DFT results

C15 YNi2 (110), sites: 1 by RPA, on RPBE's structures → RPA adsorption energy of CO -2.53 eV
BaAg2Zn3 [P6/mmm], (10-11) surface, sites: 2 by RPA, on RPBE's structures (remark: relaxed again to a volume 9% larger than its try's) → RPA adsorption energy of CO -0.06 eV
Ti2W2C3 [C2/m], (31-1) surface by RPA, on RPBE's structures → RPA adsorption energy of CO -1.58 eV
hexagonal MgNi6Si4 (10-11) [P-6m2, no. 187] by RPA, on RPBE's structures → RPA adsorption energy of CO -1.50 eV